Simulation summary

formula & symmetry & theory & V quadrupolar coupling magnitude [MHz] & highest ν$_{NQR}$(V) [MHz] \\
\hline
NbVP & P-62m, hexagonal & r2SCAN meta-GGA & 1.64 & 0.320 \\